Simulation summary

When a slab model of the monoclinic HfO₂ (111) surface (P21/c, free-standing, 5 cation layers) (with 4 × (O added as a peroxide) on each face per 49 Å² cell) is calculated with r²SCAN+rVV10 (remark: not checked against measurements), the deviation of the cation interplanar spacing d_1,2 from its bulk value (planes indexed from the surface, averaged over the two film surfaces) is 1.0 % and the deviation of the cation interplanar spacing d_2,3 from its bulk value (planes indexed from the surface, averaged over the two film surfaces) is 0.4 %.
When a slab model of the monoclinic Hf₀.₅Zr₀.₅O₂ (001) surface (P21/c, free-standing, 4 cation layers) (Hf and Zr in alternate planes, bare) is calculated with r²SCAN+rVV10 (remark: this method missed its lab check), the Δd_1,2/d_bulk (cation layers counted from the higher-vacuum-level face) is 2.1 %, the Δd_2,3/d_bulk (cation layers counted from the higher-vacuum-level face) is 2.1 % and the Δd_3,4/d_bulk (cation layers counted from the higher-vacuum-level face) is 2.0 %.